Formula; Space group; Case; Method; Result
WC; P-6m2; randomly placed S atoms on C sites, 11.8 per 100 lattice sites, or 24% of the C sites; PBEsol; "D_calc 14.9 g/cm³; volumetric strain with respect to the ideal crystal with an equal number of sites (error bar of at least 0.5 percentage points) 8.5 %"
wurtzite AlN with 12.5% Ca and 12.5% Si on the cation sublattice; -; 0 GPa, Al₃₆Ca₆Si₆N₄₈ quasirandom supercell, single configuration; r2SCAN+rVV10; "density (ρ) 3.244 g/cm³; effective polar-mode frequency perpendicular to the c-axis 610 cm-1; ω_eff,∥ of the polar phonons (∥ c) 574 cm-1"
ruthenium aluminide; Pm-3m; O atoms dispersed at random in the lattice interstices, 11.8 defects per 100 lattice sites; PBEsol; "D_calc 7.70 g/cm³; volumetric strain with respect to the ideal crystal with an equal number of sites (error bar of at least 0.5 percentage points) 7.8 %"
cobalt; P6₃/mmc; Si randomly substituted for Co, 12.0 for every 100 sites of the host lattice, starting from ferromagnetic order; PBEsol; "D_calc 8.91 g/cm³; volumetric strain with respect to the ideal crystal with an equal number of sites (error bar of at least 0.5 percentage points) 0.0 %"